Calculated properties

Compound & Symmetry & System & Functional & Result \\
\hline
IrNi$_{3}$Si$_{8}$ & R-3m & - & MACE-MPA-0 (machine-learned potential) & min. optical phonon freq. at Γ (imag. as negative) 53.72 cm^-1 \\
VRuO4 & Cmmm & - & DFT (PBE) & density of states N(E) averaged over approximately E$_{F}$ ± 0.2 eV 0.558 states/eV per atom \\
AsNbO$_{4}$ & Pna2$_{1}$ & [001] axis strained uniaxially by +1.6% & DFT (PBEsol) & atomic volume 13.3 Å^3/atom \\
ZrTi$_{3}$NbN$_{5}$ & I4mm & - & rev-vdW-DF2 & density of states N(E) averaged over approximately E$_{F}$ ± 0.2 eV 0.386 states/eV per atom \\